DFT results

[r²SCAN] Au2 Gd1 Lu1 (space group Fm-3m): shear modulus of elasticity = 31 GPa, Young's modulus E = 84 GPa
[GGA-PBE] Os3 Rh1 (space group Pm-3m): shear modulus of elasticity = 243 GPa, Young's modulus E = 596 GPa